| Compound | System | Method | Remark | min E<sub>seg</sub> vs. substitutional solute in bulk Cu (E<sub>seg</sub> < 0: segregation favored) [eV] |
|---|---|---|---|---|
| Pd at the Σ11 (332)[1-10] symmetric tilt grain boundary in fcc Cu | one solute atom per 1.20 nm² | PBEsol | the same calculation in r2SCAN missed its lab check | -0.24 |